Calculated properties

formula  symmetry  case  method  remark  result
Cu  Fm-3m  -  PBEsol on rescaled r2SCAN geometries  not checked against measurements  bulk ballistic conductance per unit area along [110] at 300 K 1.18 ×10¹⁵ S/m²
bare (110) face of tungsten  -  reaction Mo(CO)6 → Mo(CO)5* + CO* at a full inhibitor layer of hexanethiol (bound by HexSH → C6H13S* + ½ H2; 6.1 per nm²), A = 1.48 nm², P = 10 Pa  transition-state theory on optB88-vdW//r2SCAN+rVV10  not checked against measurements; from a constrained structure, not a true saddle; other bonds change too; the final products' energy is unknown; the inhibitors move aside, over an unknown barrier; the top may be a constrained point on the way into the layer; with estimated vibrations  log10 of the net rate per site in s⁻¹ at 150 °C, ignoring competing reactions -40.7; log10 of the net rate per site in s⁻¹ at 250 °C, ignoring competing reactions -33.4; log10 of the net rate per site in s⁻¹ at 350 °C, ignoring competing reactions -28.4
Nb substitutional at the Mo site of freestanding single-layer 2H-MoTe2  -  -  r2SCAN+rVV10  a lower bound, as the guest's own compounds aren't counted; not checked against measurements  ΔEf, neutral charge state, Mo-rich, Nb supplied by bcc Nb -0.55 eV; ΔEf, neutral charge state, Te-rich, Nb supplied by bcc Nb -1.21 eV
amorphous SiO2 with 4.1 OH/nm²  -  reaction [C2H3O2]* + MoF6 → F* + [C2H3O2]MoF5 at a full inhibitor layer of acetic acid (bound by AcOH + OH* → C2H3O2* + H2O; 3.4 per nm²), A = 1.45 nm², P = 10 Pa  transition-state theory on optB88-vdW//r2SCAN+rVV10  not checked against measurements; an unconfirmed saddle; one patch of a glass that a learned potential made; the separated products may be too high; the slab has a lower form; with estimated vibrations  log10 of the net rate per site in s⁻¹ at 250 °C, ignoring competing reactions -10.2; log10 of the net rate per site in s⁻¹ at 400 °C, ignoring competing reactions -8.2; log10 of the net rate per site in s⁻¹ at 550 °C, ignoring competing reactions -7.0
TiSi2 (titanium disilicide)  Fddd  C54, lattice parameters b < a < c, pure shear stress on (011) in the [0-11] direction  RPBE  the same calculation in r2SCAN missed its lab check  theoretical shear strength at the first true-stress peak 18.6 GPa
bare TiN(100)  -  reaction [C4H4N]* + Ru(tmm)(CO)3 → [C4H4N]Ru(tmm)(CO)2* + CO (Ru(tmm)(CO)3 = tricarbonyl(trimethylenemethane)ruthenium) at a full inhibitor layer of pyrrole (bound by pyrrole → C4H4N* + ½ H2; 3.9 per nm²), 1.78 nm² cell  rev-vdW-DF2//r2SCAN+rVV10  not checked against measurements; a higher saddle may lie on the way; from a constrained structure, not a true saddle; its electronic state is in doubt  reaction barrier from the adsorbed state 2.56 eV
CH4 on free-standing graphene  -  molecularly adsorbed at 0.77 per nm²  rev-vdW-DF2//r2SCAN+rVV10  -  ΔE_ads (negative means binding) -0.13 eV
tetragonal (P42/nmc) ZrO2 co-doped with 12.5 at.% Al and 12.5 at.% Ta (cation basis)  -  fully relaxed Zr24Al4Ta4O64 supercell, one special quasi-random structure  PBEsol  the same calculation in r2SCAN+rVV10 missed its lab check; the tetragonal cell is distorted, and is tetragonal only on average; the cell is held, and may deform if free  mean static k value at fixed strain 50.5; smallest principal component of the clamped static dielectric tensor 21.0; ε2^S (static, ε1^S ≤ ε2^S ≤ ε3^S, principal values) 61.1; highest principal static k value at fixed strain 69.5
H_i defect in amorphous In-Ga-Zn oxide, cation ratio In:Ga:Zn = 1:3:6  -  averaged over sites  HSE06 (relaxed in HSE06)  a learned potential made the glass; not checked against measurements; some of its traps are shallow in r2SCAN, and may ionise in a larger cell  energy difference at charge -1 (hydroxyl next to two trapped electrons minus hydride) -0.29 eV
disordered RuO2 layer on Ru(0001), with 3.8 OH per nm² (a model of ruthenium's native oxide)  -  reaction [C4H12NSi]* + Ru(tmm)(CO)3 → [C4H12NSi]Ru(tmm)(CO)2* + CO (Ru(tmm)(CO)3 = tricarbonyl(trimethylenemethane)ruthenium) at a full inhibitor layer of bis(dimethylamino)dimethylsilane (bound by SiMe2(NMe2)2 + H* → SiC4H12N* + C2H7N; 1.9 per nm²), A = 1.57 nm², P = 10 Pa  transition-state theory on r2SCAN+rVV10  not checked against measurements; an unconfirmed saddle; one patch of a glass that a learned potential made; with estimated vibrations  Arrhenius Ea of the reaction from the adsorbed state at 250 °C 2.10 eV; log10 of the frequency factor for reaction of the adsorbed molecule in s⁻¹ at 250 °C 12.4; log10 of the surface reaction rate constant relative to the adsorbed state, k in s⁻¹, T = 250 °C -7.8; log10(k_rev/s⁻¹) at 250 °C 6.3; log10 of the reactive sticking coefficient at 250 °C -20.0
amorphous In-Ga-Zn oxide (In:Ga:Zn = 2:2:1)  -  In atom (with a share of the trapped electrons; neighbours O at 2.15, 2.17, 2.19 and 2.30 Å; nearest metal In at 2.91 Å; 2.95 Å from the defect) at interstitial H (charge -1; as a hydroxyl; nearest metals Zn at 2.5 Å, Ga at 2.5 Å, In at 2.8 Å, Zn at 2.8 Å and In at 3.0 Å)  HSE06 ΔSCF on r2SCAN geometries  not checked against measurements; a learned potential made the glass; metals trap two of the electrons, and in HSE06 such forms are almost never as stable as charge +1; without the cell's charged background, about 0.2 eV higher per unit of positive charge  XPS chemical shift ΔEb of the In 3d level relative to its mean in the defect-free film -0.19 eV
a free-standing (100) film of 4 cation layers cut from rutile (P42/mnm) GeO2  -  bare  r2SCAN+rVV10  not checked against measurements; the k-mesh can miss a band edge  electron affinity (EA) based on the bulk conduction band edge, averaged over the top and bottom surfaces 6.13 eV
single-layer WSe2 capped with one WSSe layer (Se-W-S, S outermost) in AbA-CbC stacking order  -  site order bottom to top, uppercase = anion, coherently strained layers  rev-vdW-DF2  not checked against measurements  ΔV (top vacuum − bottom vacuum) -704.4 mV; interlayer C-mode frequency (rigid-layer approximation) 9.5 1/cm; rigid-layer compressional mode frequency 24.0 1/cm
an extra N atom in amorphous TaN  -  in one cell, at the highest saddle of the easiest endless path, with nearby atoms Ta 1.95, Ta 2.06, Ta 2.09 Å away  r2SCAN  a learned potential made the glass; no mode is imaginary here, as the unstable one also moves the host  N vibrational frequency (frozen host, lowest of three modes) 227 1/cm; N vibrational frequency (host atoms fixed, middle of three modes) 557 1/cm; wavenumber of the highest of three localised nitrogen modes in a rigid host 661 1/cm
dissociative electron capture by CHF2CH2 in the gas phase giving CHF2 + CH2⁻  -  parent molecule: 2,2-difluoroethyl radical  CCSD(T)//ωB97X-D3(BJ)  not checked against measurements  thermochemical threshold at 0 K 3.73 eV
gas-phase ZrF4 fragmenting into ZrF3 and atomic fluorine  -  -  ωB97M-V//ωB97X-D3(BJ)  not checked against measurements  ΔE_diss(0 K) 6.71 eV